With TASK, we obtain for K3Tl2InO6 [C2/m] (remark: doubtful) a reciprocal of the direction-averaged inverse hole effective mass of 1.979 m_e. Calculations on Y4In2O9 [Cm] with WC (remark: doubtful) yield a reciprocal of the direction-averaged inverse hole effective mass of 2.127 m_e. Calculations on Na3SbS4 [P-43m] with r2SCAN (remark: doubtful) yield a reciprocal of the direction-averaged inverse hole effective mass of 2.648 m_e. With mBJ, we obtain for BeHgGeTe4 [I-4] a reciprocal of the direction-averaged inverse hole effective mass of 0.237 m_e. With PBEsol+D3(BJ), we obtain for CsRbNaAlH6 [F-43m] a reciprocal of the direction-averaged inverse hole effective mass of 1.037 m_e. With MVS, we obtain for LaLu4AgS8 [R3m] a reciprocal of the direction-averaged inverse hole effective mass of 1.113 m_e. With PBEsol, we obtain for AlPOTe2Se [P1] a reciprocal of the direction-averaged inverse hole effective mass of 0.730 m_e, an isotropic shear modulus μ (Hill approximation) of 10.61 GPa, a modulus of elasticity (Hill average) of 26.50 GPa, a max. Γ phonon freq. (computed cell) of 913.3 cm⁻¹, a ΔH_mix relative to AlPOSe3 (P1) and AlPOTe3 (P1) of 11.86 meV atom⁻¹ and a Poisson's ratio (Hill) of 0.249. Calculations on BaAu2SiO3Se [P1] with r2SCAN yield a reciprocal of the direction-averaged inverse hole effective mass of 0.651 m_e. With r²SCAN+rVV10, we obtain for W3MoSe4Te4 [Pmm2] a reciprocal of the direction-averaged inverse hole effective mass of 1.179 m_e. Calculations on AlGa3Te6 [P1] with LMBJ yield a reciprocal of the direction-averaged inverse hole effective mass of 0.667 m_e. With r2SCAN, we obtain for CuAsS2 [Pnma] a reciprocal of the direction-averaged inverse hole effective mass of 0.963 m_e. With r2SCAN, we obtain for AgCoS2 [C2/m] a reciprocal of the direction-averaged inverse hole effective mass of 1.329 m_e and a max. Γ phonon freq. (computed cell) of 407.6 cm⁻¹.